{"formula": "(10-10)-cut slab of B4 (wurtzite, P63mc) ZnO with 6 cationic layers and vacuum on both sides", "case": "2×1 cell, bare, 1 Ca_Zn per 34 Å² cell, dopants in the second cation layer", "xc": "r²SCAN+rVV10", "remark": "not checked against measurements", "solution energy (taking up rock-salt CaO and giving off wurtzite ZnO) [eV per Ca]": 0.593, "Δ(E_vac,near − E_vac,far) on doping (faces near to and far from the dopants) [eV]": 0.22}